Calculations on monoclinic HgZn$_2$Te$_3$ [Cc] (temperature: 300, mass of: Hg, mass: 65.4) with Boltzmann equation in r2SCAN, with Hg's mass set to 65.4 yield an average lattice thermal conductivity at room temperature (BTE, r2SCAN) with the atomic mass of one element changed of 4.17 W/m-K, a maximum directional κ$_L$ at room temperature from the r2SCAN phonon Boltzmann transport equation with one element's mass modified of 4.38 W/m-K, a minimum over directions of the lattice thermal conductivity κ$_l$ at room temperature from r2SCAN Boltzmann transport with mass substitution on one element of 3.98 W/m-K, a ratio of maximum to minimum directional lattice thermal conductivity at room temperature from the Boltzmann transport equation with r2SCAN and an altered atomic mass for one element of 1.10, an orientationally averaged lattice thermal conductivity κ$_l$ at room temperature with monoisotopic elements and mass substitution on one species (Peierls–Boltzmann equation, r2SCAN) of 4.21 W/m-K and a mean relative phonon linewidth at room temperature (BTE, r2SCAN, one element's mass changed) of 1.91 %. With Boltzmann equation in r2SCAN, with Sc's mass set to 88.9, we obtain for monoclinic ordered Sc$_{0.25}$Ga$_{0.75}$N [Cm] (temperature: 300, mass of: Sc, mass: 88.9) an average lattice thermal conductivity at room temperature (BTE, r2SCAN) with the atomic mass of one element changed of 71.36 W/m-K, a maximum directional κ$_L$ at room temperature from the r2SCAN phonon Boltzmann transport equation with one element's mass modified of 87.37 W/m-K, a minimum over directions of the lattice thermal conductivity κ$_l$ at room temperature from r2SCAN Boltzmann transport with mass substitution on one element of 60.23 W/m-K, a ratio of maximum to minimum directional lattice thermal conductivity at room temperature from the Boltzmann transport equation with r2SCAN and an altered atomic mass for one element of 1.45, an orientationally averaged lattice thermal conductivity κ$_l$ at room temperature with monoisotopic elements and mass substitution on one species (Peierls–Boltzmann equation, r2SCAN) of 76.91 W/m-K and a mean relative phonon linewidth at room temperature (BTE, r2SCAN, one element's mass changed) of 0.40 %. Calculations on trigonal Ca$_2$Ga$_2$SeS$_4$ [P$\bar{3}$m1] (temperature: 300, mass of: Se, mass: 32.1) with Boltzmann equation in r2SCAN+rVV10, with Se's mass set to 32.1 yield an average lattice thermal conductivity at room temperature (BTE, r2SCAN) with the atomic mass of one element changed of 8.01 W/m-K, a maximum directional κ$_L$ at room temperature from the r2SCAN phonon Boltzmann transport equation with one element's mass modified of 11.13 W/m-K, a minimum over directions of the lattice thermal conductivity κ$_l$ at room temperature from r2SCAN Boltzmann transport with mass substitution on one element of 1.76 W/m-K, a ratio of maximum to minimum directional lattice thermal conductivity at room temperature from the Boltzmann transport equation with r2SCAN and an altered atomic mass for one element of 6.32, an orientationally averaged lattice thermal conductivity κ$_l$ at room temperature with monoisotopic elements and mass substitution on one species (Peierls–Boltzmann equation, r2SCAN) of 8.15 W/m-K and a mean relative phonon linewidth at room temperature (BTE, r2SCAN, one element's mass changed) of 1.18 %. With Boltzmann equation in r2SCAN, with Be's mass set to 24.3, we obtain for MgBe2As2 [P-3m1] (temperature: 300, grain: 20, mass of: Be, mass: 24.3) an average lattice thermal conductivity at room temperature (BTE, r2SCAN) with the atomic mass of one element changed of 8.06 W/m-K, a maximum directional κ$_L$ at room temperature from the r2SCAN phonon Boltzmann transport equation with one element's mass modified of 9.33 W/m-K, a minimum over directions of the lattice thermal conductivity κ$_l$ at room temperature from r2SCAN Boltzmann transport with mass substitution on one element of 5.53 W/m-K, a ratio of maximum to minimum directional lattice thermal conductivity at room temperature from the Boltzmann transport equation with r2SCAN and an altered atomic mass for one element of 1.68, an orientationally averaged lattice thermal conductivity κ$_l$ at room temperature with monoisotopic elements and mass substitution on one species (Peierls–Boltzmann equation, r2SCAN) of 8.11 W/m-K and a mean relative phonon linewidth at room temperature (BTE, r2SCAN, one element's mass changed) of 1.50 %. Calculations on tetragonal Cu2MgSiTe4 [I-42m] (temperature: 300, mass of: Te, mass: 32.1) with Boltzmann equation in r2SCAN, with Te's mass set to 32.1 yield an average lattice thermal conductivity at room temperature (BTE, r2SCAN) with the atomic mass of one element changed of 6.11 W/m-K, a maximum directional κ$_L$ at room temperature from the r2SCAN phonon Boltzmann transport equation with one element's mass modified of 6.53 W/m-K, a minimum over directions of the lattice thermal conductivity κ$_l$ at room temperature from r2SCAN Boltzmann transport with mass substitution on one element of 5.28 W/m-K, a ratio of maximum to minimum directional lattice thermal conductivity at room temperature from the Boltzmann transport equation with r2SCAN and an altered atomic mass for one element of 1.24, an orientationally averaged lattice thermal conductivity κ$_l$ at room temperature with monoisotopic elements and mass substitution on one species (Peierls–Boltzmann equation, r2SCAN) of 6.18 W/m-K and a mean relative phonon linewidth at room temperature (BTE, r2SCAN, one element's mass changed) of 2.41 %. With Boltzmann equation in r2SCAN, with Cl's mass set to 111.2, we obtain for rhombohedral Ca$_2$NCl [R$\bar{3}$m] (temperature: 300, grain: 20, mass of: Cl, mass: 111.2) an average lattice thermal conductivity at room temperature (BTE, r2SCAN) with the atomic mass of one element changed of 5.27 W/m-K, a maximum directional κ$_L$ at room temperature from the r2SCAN phonon Boltzmann transport equation with one element's mass modified of 6.08 W/m-K, a minimum over directions of the lattice thermal conductivity κ$_l$ at room temperature from r2SCAN Boltzmann transport with mass substitution on one element of 3.65 W/m-K, a ratio of maximum to minimum directional lattice thermal conductivity at room temperature from the Boltzmann transport equation with r2SCAN and an altered atomic mass for one element of 1.67, an orientationally averaged lattice thermal conductivity κ$_l$ at room temperature with monoisotopic elements and mass substitution on one species (Peierls–Boltzmann equation, r2SCAN) of 5.37 W/m-K and a mean relative phonon linewidth at room temperature (BTE, r2SCAN, one element's mass changed) of 2.40 %. With Boltzmann equation in r2SCAN, with Si's mass set to 72.6, we obtain for MgCdSi2As4 [I-4] (temperature: 300, mass of: Si, mass: 72.6) an average lattice thermal conductivity at room temperature (BTE, r2SCAN) with the atomic mass of one element changed of 9.38 W/m-K, a maximum directional κ$_L$ at room temperature from the r2SCAN phonon Boltzmann transport equation with one element's mass modified of 9.56 W/m-K, a minimum over directions of the lattice thermal conductivity κ$_l$ at room temperature from r2SCAN Boltzmann transport with mass substitution on one element of 9.01 W/m-K, a ratio of maximum to minimum directional lattice thermal conductivity at room temperature from the Boltzmann transport equation with r2SCAN and an altered atomic mass for one element of 1.06, an orientationally averaged lattice thermal conductivity κ$_l$ at room temperature with monoisotopic elements and mass substitution on one species (Peierls–Boltzmann equation, r2SCAN) of 9.52 W/m-K and a mean relative phonon linewidth at room temperature (BTE, r2SCAN, one element's mass changed) of 0.77 %. Calculations on Zn2PN3 [Cmc21] (temperature: 300, mass of: Zn, mass: 24.3) with Boltzmann equation in r2SCAN, with Zn's mass set to 24.3 yield an average lattice thermal conductivity at room temperature (BTE, r2SCAN) with the atomic mass of one element changed of 42.26 W/m-K, a maximum directional κ$_L$ at room temperature from the r2SCAN phonon Boltzmann transport equation with one element's mass modified of 48.17 W/m-K, a minimum over directions of the lattice thermal conductivity κ$_l$ at room temperature from r2SCAN Boltzmann transport with mass substitution on one element of 39.27 W/m-K, a ratio of maximum to minimum directional lattice thermal conductivity at room temperature from the Boltzmann transport equation with r2SCAN and an altered atomic mass for one element of 1.23, an orientationally averaged lattice thermal conductivity κ$_l$ at room temperature with monoisotopic elements and mass substitution on one species (Peierls–Boltzmann equation, r2SCAN) of 43.05 W/m-K and a mean relative phonon linewidth at room temperature (BTE, r2SCAN, one element's mass changed) of 0.85 %.